Computed values

H-terminated Si(110) except at the reaction site, reaction BCl3(g) → BCl2* + Cl* (dissociative adsorption) at two bonded surface atoms (bare Si and bare Si), in-plane supercell area 1.25 nm²; r²SCAN+rVV10; zero-point correction to the activation barrier (from the adsorbed state): -0.01 eV; zero-point correction to the transition-state energy (relative to the separated reactants): 0.00 eV; zero-point correction to the adsorption energy before reaction: 0.01 eV; zero-point correction to the reaction energy (from the separated reactants to the product): 0.04 eV